Simulation summary

* tetragonal LaPt₂Al₉ (I4₁/amd): DFT-r2SCAN bulk modulus 112 GPa
* tetragonal Rb₂SnBr₂Cl₄ (I4/mmm): r²SCAN+rVV10 quadrupole coupling size (Cl) 31.5 MHz, highest NQR line (Cl) 15.7 MHz
* hexagonal Co₃InGe₂ (P6/mmm): DFT-r2SCAN shear modulus 82.8 GPa, Young's modulus 206 GPa, Poisson ratio 0.24, density 8.25 g/cm³, hydrostatic bulk modulus 134 GPa, universal anisotropy index 0.10
* tetragonal TbMnSi (P4/nmm): DFT-r2SCAN interband ε2 (0.5 eV) 27, interband ε2 (0.75 eV) 24, interband ε2 (1 eV) 26, interband ε2 (1.25 eV) 23, interband ε2 (1.5 eV) 20, interband ε2 (2 eV) 20
* monoclinic La₂NIBr₂ (C2/m): DFT-HSE06 theoretical band gap 2.7 eV
* trigonal Ta₃WCr₈ (P3m1): DFT-r2SCAN states at Fermi level with spin-orbit coupling 0.94 per eV per atom, cohesive energy with spin-orbit coupling 4.71 eV/atom
* monoclinic Tl₃RhO₃ (P2₁/m): r²SCAN+rVV10 reflectance (450 nm) 32 %, reflectance (550 nm) 31 %, reflectance (633 nm) 31 %, reflectance (650 nm) 31 %
* Sr2PdAl3 (R-3m): DFT-r2SCAN interband ε2 (3 eV) 6.0, interband ε2 (5 eV) 6.4